Computed values

Ru/Ir(111) (single Ru adatom, 0.25 ML S) | r²SCAN+rVV10 (remark: functionals disagree on its spin; the added element's arrangement is assumed) | distance to the nearest S atom (at its lowest site) 2.33 Å | height above the clean surface's outermost atom (at its lowest site) 0.33 Å | Bader charge (at its lowest site) 0.46 e | magnitude of its Hirshfeld spin moment (at its lowest site) 1.51 μB
lone gold adatom on monolayer MoS2 | r²SCAN+rVV10 | distance to the nearest S atom (at its lowest site) 2.30 Å | height above the clean surface's outermost atom (at its lowest site) 2.27 Å | Bader charge (at its lowest site) -0.06 e | magnitude of its Hirshfeld spin moment (at its lowest site) 0.64 μB
a single Co adatom on monolayer 1T-SnS2 | r²SCAN+rVV10 | distance to the nearest S atom (at its lowest site) 2.18 Å | height above the clean surface's outermost atom (at its lowest site) 0.05 Å | Bader charge (at its lowest site) 0.49 e | magnitude of its Hirshfeld spin moment (at its lowest site) 1.20 μB
Co adatom on single-layer 1T-HfS2 | r²SCAN+rVV10 | distance to the nearest S atom (at its lowest site) 2.17 Å | height above the clean surface's outermost atom (at its lowest site) 0.42 Å | Bader charge (at its lowest site) 0.39 e | magnitude of its Hirshfeld spin moment (at its lowest site) 1.28 μB
a single Co adatom on Ru(0001) with a quarter monolayer of S | r²SCAN+rVV10 (remark: the added element's arrangement is assumed) | distance to the nearest S atom (at its lowest site) 2.20 Å | height above the clean surface's outermost atom (at its lowest site) 0.30 Å | Bader charge (at its lowest site) 0.60 e | magnitude of its Hirshfeld spin moment (at its lowest site) 1.97 μB
Ru/Cu(111) (single Ru adatom, 0.25 ML S) | r²SCAN+rVV10 (remark: functionals disagree on its spin; the added element's arrangement is assumed) | distance to the nearest S atom (at its lowest site) 2.30 Å | height above the clean surface's outermost atom (at its lowest site) 0.31 Å | Bader charge (at its lowest site) 0.51 e | magnitude of its Hirshfeld spin moment (at its lowest site) 1.20 μB